First-principles data

Cu₂ScCrO₄ (P3̄m1, trigonal)
functional: r2SCAN+U
volume: 11.8 A^3/atom